Computed values

AuAsSe4 (space group P-1); rVV10 (remark: doubtful); orientationally averaged effective hole mass (harmonic average): 0.727 m_e
Mg5Ga (space group R32); r2SCAN meta-GGA; ρ(300 K): 11.5 μΩ·cm
Nd3InN (space group Pm-3m); DFT (PBEsol); formation energy per atom: -0.89 eV/atom
Sn7GeAs8Se8 (space group P2), at 2 GPa; r2SCAN+D3(BJ); mean atomic volume: 26.8 Å3/atom
CdHg4S5 (space group Imm2); HSE06 hybrid DFT; calculated minimum direct band gap: 0.696 eV
PdAuZn (space group Cm); r2SCAN+SOC; formation energy per atom: -0.38 eV/atom
MgCdSSe (space group R3m); DFT (PBEsol); frequency of the lowest Γ-point optical mode (negative values denote imaginary frequencies): 54.30 cm⁻¹; average lattice thermal conductivity at 300 K: 8.389 W/(m K); lattice thermal conductivity κ⊥ (normal to c) at 300 K: 9.256 W/(m K); c-axis κ_lat at 300 K: 6.654 W/(m K); orientation-averaged phonon thermal conductivity at 300 K for isotopically pure material: 8.625 W/(m K)
Hf4BN3 (space group Pm-3m); DFT (PBEsol); bulk modulus K: 261 GPa
Nb3AlC2N2 (space group P3m1); SG4; formation energy per atom: -0.42 eV/atom
K2AgF5 (space group P4/mmm); DFT-LDA; mean atomic volume: 16.2 Å3/atom
stannite Cu2CdSiTe4 (space group I-42m); DFT (PBEsol); frequency of the lowest Γ-point optical mode (negative values denote imaginary frequencies): 41.57 cm⁻¹; average lattice thermal conductivity at 300 K: 5.633 W/(m K); lattice thermal conductivity κ⊥ (normal to c) at 300 K: 5.931 W/(m K); c-axis κ_lat at 300 K: 5.036 W/(m K); orientation-averaged phonon thermal conductivity at 300 K for isotopically pure material: 5.753 W/(m K)
CdPb3Se4 (space group Pm-3m); DFT (PBEsol) (remark: doubtful: the cell and its end members may not have kept one structure); excess enthalpy over a mechanical mixture of Fm-3m PbSe and Fm-3m CdSe: 36.92 meV per atom
ZrSnSe4 (space group P2/m); r2SCAN+D3(BJ); formation energy per atom: -0.95 eV/atom
HfZrS3Te (space group Cm); HSE06+D3(BJ); calculated minimum direct band gap: 0.440 eV; Hill-averaged shear modulus GH: 29.02 GPa; Young's modulus (Voigt–Reuss–Hill average): 70.03 GPa; Poisson's ratio (Voigt–Reuss–Hill average): 0.207
HfWSi2C4 (space group P3m1); r2SCAN+SOC; mean atomic volume: 12.3 Å3/atom
NiAl4 (space group R-3m); AM05; mean atomic volume: 14.5 Å3/atom